First-principles data

1. gaseous Fe(CO)3(N2), name: tricarbonyl(dinitrogen)iron: B2GP-PLYP-D3(BJ)//ωB97X-D3(BJ) (remark: not checked against measurements; spin-contaminated) IP_vert 7.59 eV, vertical EA 0.66 eV, AEA 1.63 eV, vertical detachment energy of the anion 1.63 eV
2. gaseous Ni(CO)3(PMe3), name: tricarbonyl(trimethylphosphine)nickel: PBE0-D3(BJ)//ωB97X-D3(BJ) (remark: not checked against measurements; the double hybrid and the other functionals disagree) IP_vert 7.43 eV, IE_ad 6.98 eV
3. gaseous SnCl4(NMe3), name: tetrachloro(trimethylamine)tin: ωB97M-V//ωB97X-D3(BJ) (remark: not checked against measurements) IP_vert 10.61 eV, adiabatic ionization potential (cation consists of loosely bound fragments) 8.20 eV, vertical EA 0.83 eV, AEA 2.10 eV, vertical detachment energy of the anion 3.11 eV
4. gaseous Mo(NtBu)2Br, name: bromobis(tert-butylimido)molybdenum: r2SCAN-D4//ωB97X-D3(BJ) (remark: not checked against measurements) IP_vert 7.55 eV, IE_ad 7.10 eV, vertical EA 1.26 eV, AEA 1.52 eV, vertical detachment energy of the anion 1.51 eV
5. gaseous Rh(CNMe), name: (methyl isocyanide)rhodium: ωB97M-V//ωB97X-D3(BJ) (remark: not checked against measurements) IP_vert 6.56 eV, IE_ad 6.42 eV
6. gaseous EtCp, name: ethylcyclopentadienyl radical: r2SCAN-D4//ωB97X-D3(BJ) (remark: not checked against measurements) IP_vert 7.84 eV, vertical EA 1.32 eV, vertical detachment energy of the anion 1.78 eV
7. gaseous SiH2ClBr, name: bromochlorosilane: PBE0-D3(BJ)//ωB97X-D3(BJ) IP_vert 10.80 eV, IE_ad 10.54 eV
8. gaseous Sb(SH)2, name: bis(sulfanyl)antimony: B2GP-PLYP-D3(BJ)//ωB97X-D3(BJ) (remark: not checked against measurements) IP_vert 7.33 eV, IE_ad 7.24 eV, vertical EA 1.16 eV, AEA 1.79 eV, vertical detachment energy of the anion 1.94 eV